Compound  Space group  System  Functional  Remark  Highest zone-center phonon [cm⁻¹]
Na3TeF  Pm-3m  at 2 GPa  r2SCAN  without LO-TO splitting  280
MgSc2Se  R-3m  -  HSE12s  without LO-TO splitting  277